r2SCAN+D3(BJ)-ATM predicts that CsRbNaAs (space group P6_3mc) (at 2 GPa) has a theoretical energy gap of 0.87 eV. DFT-r2SCAN predicts that Cs2KSbF6 (space group Fm-3m) has a theoretical energy gap of 4.52 eV. DFT-r2SCAN gives CuNbN2 (space group R-3m) an atomic volume of 12.4 Å³/atom. DFT-PBEsol gives Hf6MoCu (space group Pmmm) a Θ_D (elastic) of 251.6 K. r2SCAN-L predicts that NbW2AgAl5 (space group C2) (biaxial ε_∥ = +1%, (100) plane) has a DOS within ~0.2 eV of E_F of 0.533 states/eV per atom. DFT-r2SCAN gives BaZrAs2 (space group P6_3/mmc) (biaxial ε_∥ = +1%, (10-10) plane) a DOS within ~0.2 eV of E_F of 0.155 states/eV per atom, a strain-induced change in total energy of 2.065 meV per atom and an average in-plane stress (tensile positive) of 1.273 GPa. DFT-r2SCAN predicts that Ta3MoC4 (space group Pm-3m) has a ΔH_f of -0.51 eV per atom. DFT-HSE06 predicts that Ba2Ca2Zn2AsPBi2 (space group Cm) (at 4.5 GPa) has an atomic volume of 27.0 Å³/atom. AM05 predicts that Cd2LaPt (space group Cmcm) has a theoretical energy gap of 0.00 eV. DFT-PBEsol predicts that CuScS2 (space group P-4m2) (in the CuInS2 lattice) has an optical transition energy (median) of 3.541 eV. r2SCAN+SOC gives gupeiite (Fe3Si) a magnetic moment per atom of 1.50 μB per atom. Measurements on it find a saturation moment per atom of 1.15 μB (D0_3, polycrystal, 300 K, MPMS magnetometry). SCAN predicts that Mg2MnWO6 (space group P2_1/c) (spin polarization neglected) (remark: doubtful: it includes the strain energy of another functional's geometry) has an energy relative to the FM-initialized state of 2051 meV per Mn atom. DFT-PBEsol gives Mg3SnSe2Te2 (space group R3m) (biaxial ε_∥ = +1.2%, (11-20) plane) (remark: doubtful: the gap is so narrow that the bands may be inverted) a hole effective mass (harmonic mean over directions) of 0.483 mₑ. DFT-PBEsol predicts that Ba2SrP2O8 (space group R-3m) has a theoretical direct band gap of 5.528 eV. optB88-vdW predicts that Ta2PdNiSi4 (space group Pm) (remark: doubtful: it includes the strain energy of another functional's geometry) has a ΔH_f of -0.24 eV per atom. DFT-HSE06 gives Cd2ZnS2Te (space group P3m1) (uniaxially strained by -1.5% along [1-100]) a theoretical energy gap of 0.43 eV. rSCAN gives Ta2GaC MAX phase (space group P6_3/mmc) a DOS within ~0.2 eV of E_F of 0.361 states/eV per atom. DFT-PBEsol predicts that Co4PdAl5 (space group P4/mmm) has a DOS within ~0.2 eV of E_F of 0.371 states/eV per atom. DFT-r2SCAN predicts that Rh4AuMg3 (space group I4_1/amd) (at 7.5 GPa) has a unit-cell parameter a of 6.138 Å, a c-axis lattice parameter of 12.11 Å, a crystal density of 9.919 g/cc, a mean distance to the closest neighbouring atom of 2.620 Å, a minimum first-shell coordination distance d_min of Au of 2.696 Å and a longest Au–neighbour distance in the first coordination sphere of 3.071 Å. DFT-PBEsol predicts that Mn4IrPdNi2 (space group Cmmm) (at 10 GPa) has a unit-cell parameter a of 5.067 Å, a lattice constant b of 9.925 Å, a c-axis lattice parameter of 3.547 Å, a crystal density of 11.84 g/cc, a mean distance to the closest neighbouring atom of 2.380 Å and a mean Ir-site bond distance (CN = 12) of 2.522 Å. PET-OMat-S+D3(BJ) (machine-learned potential) gives Kr (space group P6_3/mmc) a bulk modulus K of 4 GPa. Experimentally, Kr (fcc, Fm-3m) has a bulk modulus of 3.5 GPa. PET-OMat-S (machine-learned potential) gives Y2RuZnC (space group P4/mmm) (remark: without LO-TO splitting) an ω_max(Γ) of 700 cm^-1. r2SCAN-L predicts that Ce2CoIr3B4C2 (space group C222) (remark: doubtful: the average over energy may be far from the value at the Fermi level itself, and can even change the other way) has a DOS within ~0.4 eV of E_F of 1.096 states/eV per atom. revPBE0 gives ordered Ge1.5Si1.5N4 (space group C2) a theoretical energy gap of 5.46 eV.